Computed values

With DFT-r2SCAN, we obtain for the W–Y complex (WHf–YHf) in monoclinic hafnium dioxide [No. 14] (net charge +1 e) (remark: such values missed their lab check) an initial-state O 1s binding-energy shift from the perfect crystal (one atom 3.1 Å from the defect's centre, the lower in value of 2 sorts there) of 0.05 eV, an initial-state O 1s binding-energy shift from the perfect crystal (one atom 3.1 Å from the defect's centre, the higher in value of 2 sorts there) of 0.63 eV, an initial-state O 1s binding-energy shift from the perfect crystal (one atom 3.3 Å from the defect's centre) of 0.86 eV, an initial-state O 1s binding-energy shift from the perfect crystal (one atom 3.5 Å from the defect's centre) of -0.07 eV, an initial-state O 1s binding-energy shift from the perfect crystal (one atom 3.7 Å from the defect's centre) of 0.72 eV and an initial-state O 1s binding-energy shift from the perfect crystal (one atom 3.9 Å from the defect's centre) of -0.08 eV.
With DFT-r2SCAN, we obtain for the Si–vacancy complex (SiZr–VO) in m-zirconium oxide (q = 0, 3-fold coordinated O site, host O–Zr bond lengths 2.05–2.16 Å) (remark: such values missed their lab check) an initial-state O 1s binding-energy shift from the perfect crystal (one atom 2.1 Å from the defect's centre, the lower in value of 2 sorts there) of 0.30 eV, an initial-state O 1s binding-energy shift from the perfect crystal (one atom 2.1 Å from the defect's centre, the higher in value of 2 sorts there) of 0.43 eV, an initial-state O 1s binding-energy shift from the perfect crystal (one atom 2.7 Å from the defect's centre) of 0.26 eV, an initial-state O 1s binding-energy shift from the perfect crystal (one atom 2.8 Å from the defect's centre) of -0.44 eV, an initial-state O 1s binding-energy shift from the perfect crystal (one atom 2.9 Å from the defect's centre) of -0.62 eV and an initial-state O 1s binding-energy shift from the perfect crystal (one atom 3.0 Å from the defect's centre, the lower in value of 2 sorts there) of 0.08 eV.
Calculations on the Ge–Hf complex (GeY–HfY) in bixbyite yttrium(III) oxide (net charge 0, on 6-fold Y (Y–O distance 2.28 Å) and 6-fold Y (Y–O distances 2.25 to 2.33 Å) sites) with DFT-r2SCAN (remark: such values missed their lab check) yield an initial-state O 1s binding-energy shift from the perfect crystal (one atom 1.6 Å from the defect's centre, the lower in value of 2 sorts there) of -0.23 eV, an initial-state O 1s binding-energy shift from the perfect crystal (one atom 1.6 Å from the defect's centre, the higher in value of 2 sorts there) of -0.14 eV, an initial-state O 1s binding-energy shift from the perfect crystal (one atom 2.6 Å from the defect's centre) of 0.39 eV, an initial-state O 1s binding-energy shift from the perfect crystal (one atom 3.0 Å from the defect's centre) of 0.07 eV, an initial-state O 1s binding-energy shift from the perfect crystal (one atom 3.1 Å from the defect's centre) of 0.18 eV and an initial-state O 1s binding-energy shift from the perfect crystal (one atom 3.3 Å from the defect's centre) of -0.63 eV.
Calculations on the Be–Ti complex (BeGa–TiGa) in beta-gallia [No. 12] (Ga site (4 × O, 1.84–1.87 Å) + Ga site (6 × O, 1.94–2.08 Å), q = 0) with DFT-r2SCAN (remark: such values missed their lab check) yield an initial-state O 1s binding-energy shift from the perfect crystal (one atom 0.9 Å from the defect's centre) of 0.24 eV, an initial-state O 1s binding-energy shift from the perfect crystal (one atom 2.0 Å from the defect's centre) of -0.52 eV, an initial-state O 1s binding-energy shift from the perfect crystal (one atom 2.4 Å from the defect's centre, the lower in value of 2 sorts there) of 0.41 eV, an initial-state O 1s binding-energy shift from the perfect crystal (one atom 2.4 Å from the defect's centre, the higher in value of 2 sorts there) of 0.53 eV, an initial-state O 1s binding-energy shift from the perfect crystal (one atom 2.8 Å from the defect's centre) of -0.59 eV and an initial-state O 1s binding-energy shift from the perfect crystal (one atom 2.9 Å from the defect's centre) of -0.63 eV.